Computed values

Calculations on V_{Ag}^× in β-Ag2CdI4 [I-42m, No. 121] (35-atom simulation cell, with respect to the elemental phases) with PET-MAD-S 1.6+D3(BJ) (machine-learned potential) yield an E_f of 0.3 eV.